Simulation summary

BaRhF6 (space group R-3, No. 148)
functional: r2SCAN
absolute difference between majority- and minority-spin VBM energies: 0.28 eV
width of the fully spin-polarized energy window above the CBM: 2.16 eV

K2NpSnBr8 (space group P2/m, No. 10)
functional: r2SCAN+U
absolute difference between majority- and minority-spin VBM energies: 0.02 eV
width of the fully spin-polarized energy window above the CBM: 0.86 eV

LiNiGeO4 (space group Imma, No. 74)
functional: r2SCAN+U
absolute difference between majority- and minority-spin VBM energies: 1.21 eV
width of the fully spin-polarized energy window above the CBM: 1.56 eV

CaMn5I12 (space group C2/m, No. 12)
functional: r2SCAN+U+rVV10
absolute difference between majority- and minority-spin VBM energies: 0.11 eV
width of the fully spin-polarized energy window above the CBM: 0.11 eV

Mg14ZnCrO16 (space group Pmmm, No. 47)
functional: r2SCAN+U
absolute difference between majority- and minority-spin VBM energies: 3.44 eV
width of the fully spin-polarized energy window above the CBM: 0.29 eV

LaVS3 (space group Pnma, No. 62)
functional: r2SCAN
absolute difference between majority- and minority-spin VBM energies: 0.19 eV
width of the fully spin-polarized energy window above the CBM: 0.10 eV

MnInAlF6 (space group P312)
functional: r2SCAN+U
absolute difference between majority- and minority-spin VBM energies: 0.26 eV
width of the fully spin-polarized energy window above the CBM: 0.04 eV

Tl3TiCl6 (space group P2_1/c, No. 14)
functional: r2SCAN+U+rVV10
absolute difference between majority- and minority-spin VBM energies: 1.14 eV
width of the fully spin-polarized energy window above the CBM: 0.53 eV